Computed values

Crystal, Symmetry, Case, experiment, Functional, Remark, Result
GaY3N4, Pm, -, -, PBEsol, -, calculated minimum direct band gap 1.150 eV
NbGa3, I4/mmm, -, -, PBEsol, -, lowest zone-center optical phonon frequency (negative if imaginary) 96.98 cm⁻¹
CsLaO2, P6_3/mmc, with the lattice vectors of CsInO2, -, PBEsol, -, nearest-neighbor distance averaged over all atoms 2.464 angstrom; average distance from the La site to its 6 nearest neighbors 2.336 angstrom
rock-salt baria, Fm-3m, -, "smallest direct gap 3.98 eV (NaCl type, single crystal, 2 K, direct gap at X point)", GW (G0W0 from PBE), -, calculated minimum direct band gap 3.086 eV
Y3SiN4Br, P-43m, shear strain of +1.5% between the [110] and [001] directions, -, PBE, doubtful: the result may have an error that comes from the set-up or the analysis, harmonic mean of the directional hole effective masses 1.327 m_e
ScTaFe3Pt3, P-4m2, "+2% (001) biaxial strain, out-of-plane dimension fixed", -, PBE, -, net magnetization 0.71 Bohr magnetons per atom
WAl, Cmmm, -, -, r2SCAN, -, atomic volume 15.2 A^3/atom
TlAlSSe, R3m, +2.25% biaxial strain parallel to (0001), -, PET-OMat-S (machine-learned potential), without LO-TO splitting, highest-frequency Γ mode without LO–TO splitting 331 cm⁻¹
Sc2InGaO6, P-3m1, "+1.6% (0001) biaxial strain, out-of-plane dimension fixed", -, PW91, -, harmonic mean of the directional hole effective masses 0.649 m_e
TaNbCo6, P-6m2, -, -, PBE, -, atomic volume 12.0 A^3/atom
Ga3NPAs, Cm, -2% biaxial strain parallel to (001), -, PBEsol, -, maximum distance from Ga to its first-shell neighbors 2.404 angstrom; strain component in the direction normal to (001) 1.694 %
Hf4AlN3, P6_3/mmc, with the lattice vectors of Ti4AlN3, -, PBEsol, -, electronic density of states near the Fermi level (within about 0.4 eV) 0.193 states/eV per atom